{"formula": "In-Ga-Zn oxide (amorphous, 1:3:6 metal atomic ratio)", "case": "defect-free", "xc": "r²SCAN", "remark": "such values missed their lab check, which had only other elements; a learned potential made the glass", "mean size of the quadrupole coupling C_Q of ¹¹⁵In (mean over 8 quenched samples) [MHz]": 207, "mean size of the quadrupole coupling C_Q of ¹¹⁵In (lowest of 8 quenched samples) [MHz]": 178, "mean size of the quadrupole coupling C_Q of ¹¹⁵In (highest of 8 quenched samples) [MHz]": 263, "scatter (1σ) of the mean size of the quadrupole coupling C_Q of ¹¹⁵In (over 8 quenched samples) [MHz]": 31}
{"formula": "In-Ga-Zn oxide (amorphous, 3:1:1 metal atomic ratio)", "case": "42 In atoms, defect-free, quenched sample 7", "xc": "r²SCAN with semicore states", "remark": "such values missed their lab check, which had only other elements; a learned potential made the glass", "mean size of the quadrupole coupling C_Q of ¹¹⁵In (over all) [MHz]": 230, "mean size of the quadrupole coupling C_Q of ¹¹⁵In (over the 16 bonded to 5 O) [MHz]": 274, "mean size of the quadrupole coupling C_Q of ¹¹⁵In (over the 24 bonded to 6 O) [MHz]": 199}